Simulation summary

r2SCAN, with independent particles predicts that cubic Y₄SbTe₃ [Pm3̄m] has a film's extinction coefficient k at 365 nm of 1.15 and a film's refractive index n at 365 nm of 2.61. r2SCAN, with independent particles predicts that ZrBi [Cmcm] has a film's extinction coefficient k at 365 nm of 2.62 and a film's refractive index n at 365 nm of 3.16. r2SCAN+U with the gap of HSE06, with independent particles gives triclinic Ni₃Na₂O₅ [P1̄] a film's extinction coefficient k at 365 nm of 0.66 and a film's refractive index n at 365 nm of 2.76. r2SCAN, with independent particles predicts that NdScGe [I4/mmm] has a film's extinction coefficient k at 365 nm of 1.95 and a film's refractive index n at 365 nm of 2.41. r2SCAN+rVV10, with independent particles predicts that orthorhombic BiAu₂Ca₃ [Pnma] has a film's extinction coefficient k at 365 nm of 2.14 and a film's refractive index n at 365 nm of 1.98. r2SCAN, with independent particles gives tetragonal BiLaBa [I4/mmm] a film's extinction coefficient k at 365 nm of 2.02 and a film's refractive index n at 365 nm of 2.57. r2SCAN, with independent particles predicts that L21 InCu₂Gd has a film's extinction coefficient k at 365 nm of 2.11 and a film's refractive index n at 365 nm of 2.82. r2SCAN, with independent particles predicts that NaHo4S5 [Immm] has a film's extinction coefficient k at 365 nm of 0.28 and a film's refractive index n at 365 nm of 1.89. r2SCAN, with independent particles predicts that Cu3Sc3Te8 [R-3m] has a film's extinction coefficient k at 365 nm of 1.25 and a film's refractive index n at 365 nm of 2.43. r2SCAN, with independent particles gives cubic Cr₄InSe₈ [F4̄3m] a film's extinction coefficient k at 365 nm of 1.61 and a film's refractive index n at 365 nm of 2.92. r2SCAN, with independent particles predicts that Sc2Mg3Ag3 [P4/mmm] has a film's extinction coefficient k at 365 nm of 2.34 and a film's refractive index n at 365 nm of 1.67. r2SCAN, with independent particles gives rhombohedral Al₇Cu₂Y₃ [R3̄m] a film's extinction coefficient k at 365 nm of 3.31 and a film's refractive index n at 365 nm of 2.42. r2SCAN, with independent particles gives C15 V₂Zr a film's extinction coefficient k at 365 nm of 3.17 and a film's refractive index n at 365 nm of 2.38. r2SCAN, with independent particles predicts that monoclinic Cr₂TiPo₄ [C2/m] has a film's extinction coefficient k at 365 nm of 1.96 and a film's refractive index n at 365 nm of 2.80. r2SCAN, with independent particles predicts that tetragonal Bi₄Ti₅ [I4/m] has a film's extinction coefficient k at 365 nm of 2.21 and a film's refractive index n at 365 nm of 2.71. r2SCAN, with independent particles predicts that cubic Sc₃Se₃S [I4₁32] has a film's extinction coefficient k at 365 nm of 1.04 and a film's refractive index n at 365 nm of 2.59. r2SCAN with the gap of HSE06, with independent particles predicts that La2Zr2O7 [C2/m] has a film's extinction coefficient k at 365 nm of 0.00 and a film's refractive index n at 365 nm of 1.94. r2SCAN+U with the gap of HSE06, with independent particles gives tetragonal TaTiCrO₆ [P4̄2₁m] a film's extinction coefficient k at 365 nm of 0.04 and a film's refractive index n at 365 nm of 2.60. r2SCAN+rVV10, with independent particles gives cubic Pd₃Y₃Sb₄ [I4̄3d] a film's extinction coefficient k at 365 nm of 2.54 and a film's refractive index n at 365 nm of 3.31. r2SCAN with the gap of HSE06, with independent particles gives monoclinic Ti₄Cr₂Ba₂O₁₃ [C2/m] a film's extinction coefficient k at 365 nm of 0.00 and a film's refractive index n at 365 nm of 2.30. r2SCAN with the gap of HSE06, with independent particles predicts that orthorhombic Cu₂LiO₂ [Pnma] has a film's extinction coefficient k at 365 nm of 0.41 and a film's refractive index n at 365 nm of 3.02. r2SCAN+rVV10, with independent particles predicts that cubic Mg₃Dy [Fm3̄m] has a film's extinction coefficient k at 365 nm of 2.98 and a film's refractive index n at 365 nm of 1.66. r2SCAN with the gap of HSE06, with independent particles predicts that monoclinic PdCo₃O₆ [P2/m] has a film's extinction coefficient k at 365 nm of 2.18 and a film's refractive index n at 365 nm of 3.48. r2SCAN, with independent particles predicts that Na2Mg5Ga3 [I4/mmm] has a film's extinction coefficient k at 365 nm of 3.49 and a film's refractive index n at 365 nm of 0.86. r2SCAN, with independent particles predicts that BaTaS3 [P63/mmc] has a film's extinction coefficient k at 365 nm of 1.17 and a film's refractive index n at 365 nm of 2.38. r2SCAN+U with the gap of HSE06, with independent particles gives HfV2O6 [C2/m] a film's extinction coefficient k at 365 nm of 0.19 and a film's refractive index n at 365 nm of 2.25. r2SCAN, with independent particles predicts that HfZrCN [R3m] has a film's extinction coefficient k at 365 nm of 1.21 and a film's refractive index n at 365 nm of 2.69. r2SCAN+U with the gap of HSE06, with independent particles gives triclinic Ti₄Ca₄O₁₁ [P1] a film's extinction coefficient k at 365 nm of 0.16 and a film's refractive index n at 365 nm of 2.32. r2SCAN, with independent particles predicts that Sc3SiTe2 [C2/m] has a film's extinction coefficient k at 365 nm of 1.72 and a film's refractive index n at 365 nm of 2.77. r2SCAN+rVV10, with independent particles predicts that antifluorite Ag₂Te has a film's extinction coefficient k at 365 nm of 1.81 and a film's refractive index n at 365 nm of 3.37. r2SCAN+rVV10, with independent particles predicts that rhombohedral ScLa₄Te₅ [R3̄m] has a film's extinction coefficient k at 365 nm of 0.75 and a film's refractive index n at 365 nm of 2.75. r2SCAN, with independent particles predicts that Ni2B [Pnma] has a film's extinction coefficient k at 365 nm of 2.70 and a film's refractive index n at 365 nm of 2.34.